Simulation summary

[rev-vdW-DF2] OH-terminated amorphous SiO₂ (4.1 OH nm⁻²), band of the bend of OH bonded to Si (mixed with the motion of the slab's own bonds; the higher in wavenumber of 2 such; one mode per cell) at the reacting site before the step O-H* + SiMe3Cl → O-SiMe2Cl* + CH4, lateral cell size 1.5 nm² (remark: such values missed their lab check in r2SCAN+rVV10; one small patch, and a learned potential made the glass; less sure, as it couples to atoms that were held): harmonic vibrational wavenumber ν̃ = 852 cm^-1